ordered CdGeAs0.5P1.5 [C2], wavelength: 670, thickness: 2000, diameter: 20, bias: 3, gap: HSE06, bands: semilocal, shift: 0.24 by a photodiode's simulation (drift-diffusion from r²SCAN and HSE06, with an input set by hand) (remark: with an input set by hand) → bandwidth (BW) as a photodiode 32.65 GHz, QE at 670 nm 95 %, efficiency-bandwidth product 31.05 GHz, photodiode saturation current density 5847.0 A/cm²
Ge31Si [I-43m], wavelength: 940, thickness: 600, diameter: 5, bias: 1.2, gap: G0W0, bands: hse06 by a photodiode's simulation (drift-diffusion, with G0W0's gap, HSE06's carriers and r²SCAN's spectrum) → bandwidth (BW) as a photodiode 155.23 GHz, QE at 940 nm 81 %, efficiency-bandwidth product 125.41 GHz, photodiode saturation current density 66966.6 A/cm²
HgGaAsCl2 [Fddd], wavelength: 355, thickness: 2000, diameter: 80, bias: 5, gap: HSE06, bands: semilocal by a photodiode's simulation (drift-diffusion, with HSE06's gap and AMSET on r²SCAN's bands) → bandwidth (BW) as a photodiode 3.52 GHz, QE at 355 nm 100 %, efficiency-bandwidth product 3.52 GHz, photodiode saturation current density 239.8 A/cm²
Ce2CdN2Se2 [P42/nmc] by a photodiode's simulation (drift-diffusion, with HSE06's gap and AMSET on r²SCAN's bands) → bandwidth (BW) as a photodiode 0.36 GHz, efficiency-bandwidth product 0.32 GHz, photodiode saturation current density 203.2 A/cm², QE at 630 nm 90 %
PbSn5O12 [Cmmm], wavelength: 355, thickness: 2000, diameter: 50, bias: 3, gap: HSE06, bands: semilocal, shift: 0.6 by a photodiode's simulation (drift-diffusion from r²SCAN+rVV10 and HSE06, with an input set by hand) (remark: with an input set by hand) → bandwidth (BW) as a photodiode 1.05 GHz, QE at 355 nm 10 %, efficiency-bandwidth product 0.11 GHz, photodiode saturation current density 196.8 A/cm²
Cs3Rh2Cl9 [P63/mmc] by a photodiode's simulation (drift-diffusion, with HSE06's gap and AMSET on r²SCAN's bands) (remark: for evenly absorbed light, since the calculation absorbs none) → bandwidth (BW) as a photodiode 0.09 GHz, photodiode saturation current density 22.4 A/cm²
ZrSnO4 [P2/c], wavelength: 193, thickness: 1200, diameter: 40, bias: 3, gap: HSE06, bands: semilocal by a photodiode's simulation (drift-diffusion, with HSE06's gap and AMSET on r²SCAN's bands) → bandwidth (BW) as a photodiode 9.54 GHz, QE at 193 nm 100 %, efficiency-bandwidth product 9.54 GHz, photodiode saturation current density 1691.7 A/cm²
Cu2Se (cuprous selenide) [P21/c], wavelength: 980, thickness: 1500, diameter: 20, bias: 2, gap: HSE06, bands: hse06 by a photodiode's simulation (drift-diffusion, with HSE06's gap and carriers and r²SCAN+rVV10's spectrum) → bandwidth (BW) as a photodiode 5.23 GHz, QE at 980 nm 97 %, efficiency-bandwidth product 5.06 GHz, photodiode saturation current density 695.8 A/cm²
CoAuO2 [P63/mmc] by a photodiode's simulation (drift-diffusion, with HSE06's gap and AMSET on r²SCAN+U's bands) → bandwidth (BW) as a photodiode 36.02 GHz, efficiency-bandwidth product 36.02 GHz, photodiode saturation current density 3104.8 A/cm², QE at 530 nm 100 %
Ba3CaMg5Bi6 [P31m], wavelength: 980, thickness: 1000, diameter: 20, bias: 1, gap: HSE06, bands: hse06 by a photodiode's simulation (drift-diffusion, with HSE06's gap and carriers and r²SCAN's spectrum) → bandwidth (BW) as a photodiode 19.51 GHz, QE at 980 nm 95 %, efficiency-bandwidth product 18.46 GHz, photodiode saturation current density 1619.3 A/cm²
PbSn3O8 [P2], wavelength: 355, thickness: 2000, diameter: 50, bias: 3, gap: HSE06, bands: semilocal, shift: 0.6 by a photodiode's simulation (drift-diffusion from r²SCAN+rVV10 and HSE06, with an input set by hand) (remark: with an input set by hand) → bandwidth (BW) as a photodiode 10.13 GHz, QE at 355 nm 100 %, efficiency-bandwidth product 10.13 GHz, photodiode saturation current density 468.2 A/cm²
Ga4As2S3 [Cmc21], wavelength: 266, thickness: 1200, diameter: 40, bias: 3, gap: HSE06, bands: semilocal by a photodiode's simulation (drift-diffusion, with HSE06's gap and AMSET on r²SCAN's bands) → bandwidth (BW) as a photodiode 21.99 GHz, QE at 266 nm 100 %, efficiency-bandwidth product 21.99 GHz, photodiode saturation current density 2068.7 A/cm²
Ga5P3Se3 [Pc] by a photodiode's simulation (drift-diffusion, with HSE06's gap and AMSET on r²SCAN's bands) → bandwidth (BW) as a photodiode 31.25 GHz, efficiency-bandwidth product 27.02 GHz, photodiode saturation current density 6962.5 A/cm², QE at 430 nm 86 %
As2SO8 [Cc], wavelength: 266, thickness: 1200, diameter: 40, bias: 3, gap: HSE06, bands: semilocal by a photodiode's simulation (drift-diffusion, with HSE06's gap and AMSET on r²SCAN's bands) → bandwidth (BW) as a photodiode 4.58 GHz, QE at 266 nm 100 %, efficiency-bandwidth product 4.58 GHz, photodiode saturation current density 667.3 A/cm²
Cd2(CN2)F2 [P-3m1], wavelength: 248, thickness: 2000, diameter: 50, bias: 3, gap: HSE06, bands: semilocal by a photodiode's simulation (drift-diffusion, with HSE06's gap and AMSET on r²SCAN's bands) → bandwidth (BW) as a photodiode 1.18 GHz, QE at 248 nm 99 %, efficiency-bandwidth product 1.17 GHz, photodiode saturation current density 100.2 A/cm²
ZrW2O8 (zirconium tungstate) [C2/c], wavelength: 193, thickness: 1200, diameter: 40, bias: 3, gap: HSE06, bands: semilocal by a photodiode's simulation (drift-diffusion, with HSE06's gap and AMSET on r²SCAN's bands) → bandwidth (BW) as a photodiode 2.41 GHz, QE at 193 nm 100 %, efficiency-bandwidth product 2.41 GHz, photodiode saturation current density 361.9 A/cm²
PbGa2O5 [Cmcm], wavelength: 355, thickness: 2000, diameter: 80, bias: 5, gap: HSE06, bands: semilocal by a photodiode's simulation (drift-diffusion, with HSE06's gap and AMSET on r²SCAN's bands) → bandwidth (BW) as a photodiode 3.62 GHz, QE at 355 nm 100 %, efficiency-bandwidth product 3.62 GHz, photodiode saturation current density 962.5 A/cm²
Y2GaSbO7 [Imma], wavelength: 248, thickness: 2000, diameter: 50, bias: 3, gap: HSE06, bands: semilocal, shift: 0.22 by a photodiode's simulation (drift-diffusion from r²SCAN and HSE06, with an input set by hand) (remark: with an input set by hand) → bandwidth (BW) as a photodiode 1.81 GHz, QE at 248 nm 86 %, efficiency-bandwidth product 1.56 GHz, photodiode saturation current density 672.2 A/cm²
SiAs3 [R-3m], wavelength: 850, thickness: 600, diameter: 5, bias: 1.2, gap: HSE06, bands: hse06 by a photodiode's simulation (drift-diffusion, with HSE06's gap and carriers and r²SCAN's spectrum) → bandwidth (BW) as a photodiode 23.24 GHz, QE at 850 nm 9 %, efficiency-bandwidth product 2.05 GHz, photodiode saturation current density 4470.1 A/cm²
CdSiSb2 [I-42d], wavelength: 850, thickness: 800, diameter: 10, bias: 2.8, gap: HSE06, bands: hse06 by a photodiode's simulation (drift-diffusion, with HSE06's gap and carriers and r²SCAN+rVV10's spectrum) → bandwidth (BW) as a photodiode 84.28 GHz, QE at 850 nm 92 %, efficiency-bandwidth product 77.61 GHz, photodiode saturation current density 37838.5 A/cm²
Zn6Ge5SiAs12 [I-4], wavelength: 630, thickness: 500, diameter: 5, bias: 0, gap: HSE06, bands: semilocal, hole mobility: 600 by a photodiode's simulation (drift-diffusion from r²SCAN and HSE06, with an input set by hand) (remark: with an input set by hand) → bandwidth (BW) as a photodiode 146.99 GHz, QE at 630 nm 95 %, efficiency-bandwidth product 139.22 GHz, photodiode saturation current density 27251.7 A/cm²
Ag6PbBr8 [Fm-3m], wavelength: 266, thickness: 1200, diameter: 40, bias: 3, gap: HSE06, bands: semilocal by a photodiode's simulation (drift-diffusion, with HSE06's gap and AMSET on r²SCAN's bands) → bandwidth (BW) as a photodiode 4.90 GHz, QE at 266 nm 100 %, efficiency-bandwidth product 4.90 GHz, photodiode saturation current density 493.8 A/cm²
ordered Ga0.5Al0.5N [Pna21] by a photodiode's simulation (drift-diffusion, with HSE06's gap and AMSET on r²SCAN's bands) → bandwidth (BW) as a photodiode 22.84 GHz, efficiency-bandwidth product 22.84 GHz, photodiode saturation current density 1637.2 A/cm², QE at 248 nm 100 %
In3AsP2 [Imm2], wavelength: 670, thickness: 2000, diameter: 20, bias: 3, gap: HSE06, bands: semilocal by a photodiode's simulation (drift-diffusion, with HSE06's gap and AMSET on r²SCAN's bands) → bandwidth (BW) as a photodiode 46.58 GHz, QE at 670 nm 100 %, efficiency-bandwidth product 46.58 GHz, photodiode saturation current density 4112.5 A/cm²